| Compound | Symmetry | Case | Functional | Formation energy [eV] |
|---|---|---|---|---|
| ordered Hf$_2$Ge$_{0.5}$Si$_{0.5}$ | I422 | neutral Ge monovacancy, 24-atom cell, μ$_i$ = μ$_i$(pure element) | DFT (PBEsol) | 3.66 |